SiC [P63mc], N on Si's site at the C core of the basal 90° Shockley partial, 4H polytype, Burgers vector 1/3⟨1-100⟩, line along ⟨11-20⟩, glide plane (0001), core structure: glide set, with the single-period reconstruction, one defect per 12.3 Å of line by DFT (r2SCAN) => distance from N to its nearest atom (at the core, charge +1) 1.33 Å, Löwdin charge of N (at the core, charge +1) -0.26 e, Hirshfeld moment of N (at the core, charge +1) 0.01 μB, distance of its best site from the core's centre (charge +1) 1.7 Å, excess Voronoi volume of its best site in the clean core (charge +1) 2.1 %